{"formula": "five-coordinate site of FeF3(01-12)", "case": "reaction Fe* + F* + HBr(g) → FeBr* + HF(g) at a top Fe atom (originally bonded to 5 F), 1.33 nm² cell", "xc": "rev-vdW-DF2//r²SCAN+rVV10", "remark": "not checked against measurements; a state may be metastable", "reaction energy of ligand uptake [eV]": -0.24}
{"formula": "6-fold site of α-AlF3(01-12)", "case": "reaction AlI* + F* + SiI4(g) → AlI2* + SiFI3(g) at a top Al atom (originally bonded to 6 F), 1.92 nm² cell", "xc": "RPBE//r²SCAN+rVV10", "remark": "not checked against measurements; a state may be metastable", "reaction energy of ligand uptake [eV]": 0.99}